DFT results

When beta-Mo2N is calculated with r2SCAN, the net magnetic moment μ is 0.00 Bohr magnetons per atom. We ran r2SCAN on titanium sulfide (TiS2) (R3m) (no spin) and found that its calculated smallest direct gap is 0.10 eV. We ran r2SCAN on BeGa2GeN4 (I-42m) and found that its E_f is -0.68 eV per atom. We ran r2SCAN on alpha-PbO2-type F2Mg and found that its mass per unit volume is 3.22 g/cm³, its decomposition energy ΔEd (compound minus competing phases) is 7 meV atom⁻¹ and its cohesive energy (E_coh) is 4.98 eV per atom. In experiments on F2Mg (P42/mnm), the density is 3.18 g/cm³ (Irtran-1) and the cohesive energy is 352 kcal/mol.